RPBE//rev-vdW-DF2 gives the decomposition of Al(CH3)2Cl* to Al(CH3)Cl* + CH3* on hfac-covered Al-terminated θ-CuAl2(001) at 2.2 hfac/nm² (1.83 nm² cell, hfac: hexafluoroacetylacetonate) (remark: the layer rearranges into a lower form than its reference; the layer has a lower arrangement that the search missed; counts from the reactant's rearranged layer; the top may be too high, as its layer is in a higher form than the reactant's; the search may have missed a lower arrangement of the layer; the reactant is unbound in this method, so this means little) an activation barrier relative to the adsorbed reactant of 0.88 eV.
r2SCAN+rVV10//rev-vdW-DF2 gives Cl loss from SiH3Cl* to give SiH3* and Cl* on the Si-terminated (112) facet of tetragonal-phase WSi2 already carrying 16.9 F adatoms per nm² (1.24 nm² cell) (remark: the same calculation in rev-vdW-DF2 missed its lab check on clean surfaces' barriers; the surface itself rearranges; the layer has a lower arrangement that the search missed; the layer rearranges into a higher form than its reference, and a lower one may exist; may include a further rebuilding of the surface) an activation barrier relative to the adsorbed reactant of 4.23 eV.
RPBE//rev-vdW-DF2 predicts that the reaction Ru(CH2CHCH2)2(cod)* → Ru(CH2CHCH2)(CH2CHCH)(cod)* + H* on Ru(0001) precovered with 10.1 H per nm² (1.59 nm² cell, cod: 1,5-cyclooctadiene) (remark: the search may have missed a lower arrangement of the layer; the barrier may be too low, as DFT didn't follow the whole path; the reactant is unbound in this method, so this means little) has an activation barrier relative to the adsorbed reactant of 0.76 eV.
RPBE//rev-vdW-DF2 gives the cleavage of adsorbed SiH3CH3 to adsorbed SiH2CH3 plus adsorbed H on Ru/Si-terminated CsCl-type RuSi(110) precovered to 6.2 CO per nm² (0.97 nm² cell) (remark: it may split as it lands) an activation barrier relative to the adsorbed reactant of 0.67 eV.
RPBE//rev-vdW-DF2 predicts that the surface reaction H2(ad) → 2 H(ad) on Ir(111) with coadsorbed CO (7.8 nm⁻²) (1.03 nm² cell) (remark: DFT didn't follow the whole path) has an activation barrier relative to the adsorbed reactant of 0.45 eV, an ETS − E(separately adsorbed products) of 0.82 eV and a saddle-point energy with respect to the gaseous reactant of 0.45 eV.
rev-vdW-DF2 gives the reaction Zr(CH3O)(MeCp)(CH3)* → Zr(MeCp)(CH3)* + CH3O* on Al-terminated D023-ZrAl3(110) (remark: this method missed its lab check) an activation barrier relative to the adsorbed reactant of 0.74 eV.
optB88-vdW//rev-vdW-DF2 predicts that the reaction Ti(CH3CH(CH3)O)* → Ti* + CH3CH(CH3)O* on Si/Ti-terminated C54-TiSi2(131) (axes a < b < c) (remark: the same calculation in rev-vdW-DF2 missed its lab check) has an activation barrier relative to the adsorbed reactant of 0.67 eV.
optB88-vdW//rev-vdW-DF2 predicts that the reaction TaCp(NH)(CO)* → TaCp(NH)* + CO* on N-terminated ε-TaN(10-11) (remark: the same calculation in rev-vdW-DF2 missed its lab check) has an activation barrier relative to the adsorbed reactant of 1.07 eV.
r2SCAN+rVV10//rev-vdW-DF2 predicts that the decomposition of AlH(CH3)2* to Al(CH3)2* + H* over Al/Ir-terminated IrAl(110) in the presence of preadsorbed atomic fluorine (9.8 atoms/nm²) (1.02 nm² cell) (remark: the same calculation in rev-vdW-DF2 missed its lab check on clean surfaces' barriers; the surface itself rearranges; the layer rearranges into a higher form than its reference, and a lower one may exist; an adsorbed state may be short-lived; it may split as it lands; the layer has a lower arrangement that the search missed; the saddle has no imaginary mode on a rigid slab; the search may have missed a lower arrangement of the layer; may include a further rebuilding of the surface) has an activation barrier relative to the adsorbed reactant of 0.37 eV.
optB88-vdW//rev-vdW-DF2 predicts that the dissociation of adsorbed CH2CHCH2 into adsorbed CH2CHCH and H on the N/Ti-terminated TiN(100) surface (remark: the same calculation in rev-vdW-DF2 missed its lab check) has an activation barrier relative to the adsorbed reactant of 2.00 eV.
rev-vdW-DF2 predicts that the dissociation of adsorbed SiHF3 into adsorbed SiF3 and H on the Co/Si-terminated CoSi2(110) surface (remark: this method missed its lab check; it probably has a faster way to split) has an activation barrier relative to the adsorbed reactant of 0.55 eV and a saddle-point energy with respect to the gaseous reactant of 0.34 eV.
rev-vdW-DF2 gives the elementary step CHCHCHCHC* → CHCCHCHC* + H* on the Al/Cu-terminated η2-CuAl(001) surface, with cell axes ordered b < c < a (remark: this method missed its lab check) an activation barrier relative to the adsorbed reactant of 1.36 eV.
optB88-vdW//rev-vdW-DF2 predicts that the reaction SiCl* → Cl* + Si* on Ni-terminated δ-Ni2Si(100) (axes b < a < c) precovered with 15.3 Si per nm² (1.05 nm² cell) (remark: the same calculation in rev-vdW-DF2 missed its lab check on clean surfaces' barriers; the surface itself rearranges; the barrier may be too high, as the path starts above the reactants' lowest state) has an activation barrier relative to the adsorbed reactant of 0.93 eV.
rev-vdW-DF2 predicts that the reaction Ni(CH2CHCH)* → Ni* + CH2CHCH* on Al-terminated NiAl(100) (remark: this method missed its lab check) has an activation barrier relative to the adsorbed reactant of 0.45 eV.
RPBE//rev-vdW-DF2 predicts that the dissociation of adsorbed AlHCl into adsorbed AlCl and H on the Al/Ru-terminated RuAl(110) surface (remark: the top lies below the separated reactants or products) has an activation barrier relative to the adsorbed reactant of 0.04 eV.
r2SCAN+rVV10//rev-vdW-DF2 gives HCOOH(ads) → CHOH(ads) + O(ads) on Mo(321) at a CO precoverage of 9.0 nm⁻² (1.11 nm² cell) (remark: the same calculation in rev-vdW-DF2 missed its lab check on clean surfaces' barriers; the surface itself rearranges; the layer has a lower arrangement that the search missed; the barrier may be too high, as the path starts above the reactants' lowest state; the layer rearranges into a higher form than its reference, and a lower one may exist; the search may have missed a lower arrangement of the layer) an activation barrier relative to the adsorbed reactant of 0.72 eV.
rev-vdW-DF2 predicts that H transfer to the surface (SiHCl3* → SiCl3* + H*) on the Si-terminated TaSi2(10-12) slab with a preadsorbed Cl layer of 7.9 atoms nm⁻² (1.53 nm² cell) (remark: this method missed its lab check on clean surfaces' barriers; the surface itself rearranges; the layer rearranges into a lower form than its reference; counts from the reactant's rearranged layer; the top may be too high, as its layer is in a higher form than the reactant's; may include a further rebuilding of the surface) has an activation barrier relative to the adsorbed reactant of 1.50 eV.
rev-vdW-DF2 gives the reaction cyclo[C(CH2)CHCHCHCH]* → cyclo[C(CH)CHCHCHCH]* + H* on Hf/N-terminated HfN(100) (remark: this method missed its lab check) an activation barrier relative to the adsorbed reactant of 1.80 eV and a saddle-point energy with respect to the gaseous reactant of -1.47 eV.
RPBE//rev-vdW-DF2 predicts that the reaction AlCl* → Al* + Cl* on Al-terminated Ni2Al3(10-11) (remark: the saddle has no imaginary mode on a rigid slab) has an activation barrier relative to the adsorbed reactant of 0.69 eV and a saddle-point energy with respect to the gaseous reactant of -1.42 eV.
r2SCAN+rVV10//rev-vdW-DF2 predicts that the step Si2Cl6* → SiCl2SiCl3* + Cl* on Cp-precovered NiSi(111) (Ni/Si termination, 1.9 Cp nm⁻²) (1.54 nm² cell) (remark: the same calculation in rev-vdW-DF2 missed its lab check on clean surfaces' barriers) has an activation barrier relative to the adsorbed reactant of 0.57 eV and a saddle-point energy with respect to the gaseous reactant of -0.13 eV.
optB88-vdW//rev-vdW-DF2 gives the reaction cyclo[C(CH3)CH2CH2CHCH]* → MeCpH* + H* on Rh(100) (MeCpH: 1-methylcyclopentadiene) (remark: the same calculation in rev-vdW-DF2 missed its lab check) an activation barrier relative to the adsorbed reactant of 0.32 eV.
optB88-vdW//rev-vdW-DF2 predicts that Cl elimination from SiClOC(CH3)(CHC(CH3)(O))* on Sc/Si-terminated ScSi(010), lattice axes ordered c < a < b, yielding SiOC(CH3)(CHC(CH3)(O))* + Cl* (remark: the same calculation in rev-vdW-DF2 missed its lab check) has an activation barrier relative to the adsorbed reactant of 0.02 eV.
RPBE//rev-vdW-DF2 predicts that the reaction ZrCpCl3* → Zr(cyclo[CCHCHCHCH])Cl3* + H* on Si-terminated ZrSi2(021) (axes c < a < b) (remark: the barrier may be too low, as DFT didn't follow the whole path; the reactant is unbound in this method, so this means little) has an activation barrier relative to the adsorbed reactant of 1.33 eV.
r2SCAN+rVV10//rev-vdW-DF2 predicts that SiFI(ads) → SiF(ads) + I(ads) on HfSi(210) (Si termination, b < c < a setting) (remark: the same calculation in rev-vdW-DF2 missed its lab check) has an activation barrier relative to the adsorbed reactant of 0.48 eV.